According to r²SCAN, N at an interstitial site in trimolybdenum silicide (Mo3Si) in Pm-3n (most stable position, N coordination: 1 Si + 2 Mo) has a lowest of the three local vibrational mode energies of N (host atoms fixed) of 46 meV, an intermediate ħω of the three localized N modes in a rigid host lattice of 74 meV and a highest of the three localised-mode energies of nitrogen (frozen host) of 101 meV. According to r²SCAN, N_{i} diffusion in titanium (Ti) in P63/mmc (highest saddle point along the three-dimensional migration path, N with 5 Ti in its first coordination shell) has a lower vibrational energy ħω of N perpendicular to the migration path (host atoms fixed) of 50 meV and a vibrational quantum of N for the higher of two modes orthogonal to the reaction coordinate (rigid host) of 83 meV.